Simulation summary

compound  case  theory  remark  result
amorphous 2:1:1 indium-gallium-zinc oxide  Ga atom (bonded to 4 O at 1.82 to 1.97 Å), melt-quench model no. 7, without defects  LAK on r2SCAN geometries  such values missed their lab check; a learned potential made the glass; the sign means little, as η is near 1  ⁷¹Ga quadrupolar coupling constant C_Q -21.1 MHz
amorphous InGaZnO4 of low density (4.75 g/cm³)  Ga atom (neighbours O at 1.83, 1.85 and 1.86 Å; H at 1.69 Å; nearest metal In at 2.97 Å; 1.69 Å from the defect) at an O vacancy holding two H (charge +2; as one H on metal and a hydroxyl; the missing O was bonded to 2 In, 1 Ga and 1 Zn; nearest metals Ga at 1.9 Å, In at 2.2 Å, In at 2.6 Å, Zn at 2.6 Å and Zn at 3.5 Å)  LAK on r2SCAN geometries  such values missed their lab check; a learned potential made the glass  ⁷¹Ga quadrupolar coupling constant C_Q 15.5 MHz; EFG asymmetry parameter η 0.20